First-principles data

[HSE06 on r2SCAN geometries] amorphous-phase InGaZnO4, Zn atom (bonded to 4 O; 3.29 Å from the defect) at an O vacancy holding one H (charge -1; as H on metal; the missing O was bonded to 1 In, 1 Ga and 1 Zn; nearest metals Ga at 1.8 Å, Zn at 2.1 Å, In at 2.6 Å, Zn at 2.7 Å and Zn at 3.3 Å) (remark: such values missed their lab check; a learned potential made the glass; it may ionize in a larger cell; metals trap two of the electrons, and in HSE06 such forms are almost never as stable as charge +1; includes a lasting rearrangement of the glass): ⁶⁷Zn quadrupole coupling C_Q (eQV_zz/h) = 44.7 MHz